Computed values

formula	system	functional	remark	mean shift in Ga 2p core-electron binding energy (ΔCEBE) across 5 sites where the atom is gallium, measured from that element's average in the defect-free film [eV]	lowest Ga 2p chemical shift from the mean gallium binding energy in the defect-free film (5 sites where the atom is gallium) [eV]	E_b(Ga 2p, highest of 5 Ga sites) − E_b(Ga 2p, defect-free film mean) [eV]	mean shift in In 3d core-electron binding energy (ΔCEBE) across 15 sites where the atom is indium, measured from that element's average in the defect-free film [eV]	lowest In 3d chemical shift from the mean indium binding energy in the defect-free film (15 sites where the atom is indium) [eV]	E_b(In 3d, highest of 15 In sites) − E_b(In 3d, defect-free film mean) [eV]
melt-quenched amorphous InGaZnO4 (quench rate 3 K/ps)	metal atom (of those within 4 Å) whose 1s level changes most at interstitial H (charge +1)	HSE06 ΔSCF on r2SCAN geometries	not checked against measurements; a learned potential made the glass; without the cell's charged background, about 0.2 eV higher per unit of positive charge; some sites include a lasting rearrangement of the glass	-0.14	-0.58	0.10	0.24	-0.19	0.69